Formula & Space group & Case & Theory & Remark & Result \\
\hline
CdZn$_{4}$Se$_{4}$Te (11$\bar{2}$0) & R3m & film thickness 6.1 Å & HSE & - & average nearest-neighbor distance 2.465 Å; z$_{max}$ − z$_{min}$ of the slab's atomic positions 5.149 Å; separation of the closest pair of atoms 2.397 Å \\
In$_{3}$Ga$_{3}$P$_{5}$As & Pm & neutral As-on-Ga antisite defect (site 2 of 3), periodic cell with 24 atoms & HSE & - & calculated widest gap in the density of states around E$_{F}$ 0.284 eV; calculated occupied-unoccupied gap 0.284 eV; net spin magnetisation per cell 0.000 μ_B; largest single-site spin moment (m$_{max}$) 0.000 μ_B \\
Y2Au2Pb & - & (100) film, about 8 Å thick, with Cd for the outermost Au & HSE & doubtful: this k-mesh is coarse for a metal & E$_{vac}$ − E$_{F}$ 3.6 eV \\
Fe-Ni compound Fe$_{7}$Ni$_{3}$ & C2/m & (100) slab, film thickness 6.3 Å & GGA-PBEsol & - & average DOS within approximately ±0.2 eV of the Fermi level 1.214 states/eV per atom; largest single-site spin moment (m$_{max}$) 2.924 μ_B \\
sodium lithium neptunium oxide (Na$_{2}$Li$_{2}$NpO$_{5}$) & Cm & - & HSE & - & calculated occupied-unoccupied gap 3.959 eV; largest single-site spin moment (m$_{max}$) 0.975 μ_B \\
ordered Hf$_{0.5}$Zr$_{0.5}$S$_{2}$ & Cm & - & HSE06+D3(BJ) & - & calculated band-gap energy 1.8 eV \\
magnesium silver indium sulfide (Mg$_{2}$AgInS$_{4}$) & Cm & - & GGA-PBEsol & - & G$_{H}$ 15.89 GPa; Hill-averaged Young's modulus 43.50 GPa; ν (Hill average) 0.369; polycrystalline P-wave velocity 4.620 km/s; polycrystalline shear wave velocity 2.104 km/s; θ$_{D}$ from elastic constants 247.9 K \\
cadmium tin tungsten oxide (CdSnWO$_{6}$) & P4$_{2}$nm & (100) slab, film thickness 7.3 Å & HSE & - & ionization energy 8.5 eV \\
hafnium zirconium tantalum sulfide (HfZrTaS$_{6}$) & - & P at the S position (next to 1 Hf and 2 Zr) in a sheet, 1 out of 18 & r²SCAN & - & substitution energy 1.9 eV \\
Pb$_{4}$Sn$_{4}$SeTe$_{7}$ & Cm & neutral Pb-site vacancy (site 2 of 4), periodic cell with 48 atoms & vdW-DF-cx & - & calculated widest gap in the density of states around E$_{F}$ 0.518 eV; calculated occupied-unoccupied gap 0.000 eV \\
Sc$_{6}$SbAs$_{3}$S$_{2}$ & P$\bar{1}$ & - & MS1 & - & average DOS within approximately ±0.4 eV of the Fermi level 0.311 states/eV per atom \\
Mn-Co compound MnCo & Pmma & (100) slab, film thickness 9.7 Å & r²SCAN & - & E$_{vac}$ − E$_{F}$ 5.3 eV \\
ZrV2SnSe8 & C2 & - & DFT-LDA & - & magnetization M 0.1 μB/atom \\
Ta3B4 & Immm & - & HSE & - & average DOS within approximately ±0.4 eV of the Fermi level 0.231 states/eV per atom \\
rubidium lanthanum selenide (RbLaSe$_{2}$) & R$\bar{3}$m & (11$\bar{2}$0) slab, film thickness 8.8 Å & optB88-vdW & - & ionization energy 4.3 eV \\
ordered Bi$_{2}$S$_{2.5}$Se$_{0.5}$ & C2/m & - & PET-OMat-S+D3(BJ) (machine-learned potential) & without LO-TO splitting & highest optical phonon frequency at Γ 273 cm^-1 \\
Ca-Y compound CaY$_{3}$ & P$\bar{6}$m2 & Sr at the Y position (next to 12 Y), 1 out of 27 & HSE & - & substitution energy 1.1 eV \\
Mg3Y3CuGe2 & P-62m & (10-10) surface, 12.4 Å film & GGA-PBEsol & - & calculated band-gap energy 0.0 eV \\
Ga$_{4}$Al$_{3}$N$_{5}$P$_{2}$ & Cm & - & HSE & - & calculated widest gap in the density of states around E$_{F}$ 0.448 eV; calculated occupied-unoccupied gap 0.448 eV \\
strontium scandium oxide (Sr$_{2}$Sc$_{2}$O$_{5}$) & C2/m & neutral O interstitial, 36-atom cell, chemical potentials of the pure elements & SevenNet-0 (machine-learned potential) & - & E$_{form}$ 0.0 eV \\
Nb-Cu compound Nb$_{4}$Cu$_{3}$ & Cmmm & - & HSE & - & average DOS within approximately ±0.4 eV of the Fermi level 0.693 states/eV per atom \\
V-Cr-Ga compound V$_{6}$CrGa & Pm$\bar{3}$ & In at the Ga position, 1 out of 4 & r²SCAN & - & average DOS within approximately ±0.4 eV of the Fermi level 1.041 states/eV per atom \\
Ta-Co compound TaCo & Cmcm & (110) slab, film thickness 4.2 Å & r2SCAN+SOC & doubtful: it includes the strain energy of another functional's geometry & surface energy per unit area 2.7 J m-2 \\
thallium zirconium bromide (Tl$_{2}$ZrBr$_{6}$) & C2/m & (001) slab, film thickness 12.2 Å & HSE & - & electron affinity χ 3.6 eV \\
In3Se4 & R-3m & Ni substituting for In (3-fold site), 1 in 12 & r²SCAN & - & average DOS within approximately ±0.4 eV of the Fermi level 0.139 states/eV per atom; spin polarization near E$_{F}$ -14.49 %; largest single-site spin moment (m$_{max}$) 1.317 μ_B \\
Zr6GaSb2 & P-62m & - & PET-MAD-S 1.6 (machine-learned potential) & - & atomic volume 22 Å³ per atom \\
Ga$_{3}$Al$_{2}$NP$_{4}$ & Cm & - & GGA-PBEsol & - & formation energy -0.4 eV atom⁻¹ \\
Ir-Rh-Ni-Al compound IrRh$_{2}$Ni$_{2}$Al$_{5}$ & P4/mmm & (110) slab, film thickness 8.3 Å & PET-OMat-S (machine-learned potential) & - & surface energy per unit area 1.6 J m-2 \\
Mg-Sc-Ag compound Mg$_{2}$Sc$_{2}$Ag$_{3}$ & R$\bar{3}$m & - & rev-vdW-DF2 & - & average DOS within approximately ±0.2 eV of the Fermi level 0.564 states/eV per atom \\
AlSb & P42/mnm & (100) surface, 11.2 Å film & HISS+SOC & doubtful: it includes the strain energy of another functional's geometry & surface energy per unit area 0.5 J m-2 \\
Ru-Ir-Co compound RuIr$_{3}$Co & C2/m & (001) slab, film thickness 10.1 Å & vdW-DF2 & doubtful: it includes the strain energy of another functional's geometry & surface energy per unit area 2.3 J m-2 \\
Au2Ag3Zn6 & C2/m & - & GGA-PBEsol & - & lowest q = 0 optical phonon frequency ν$_{opt}$ (minus sign if imaginary) 27.87 cm^-1 \\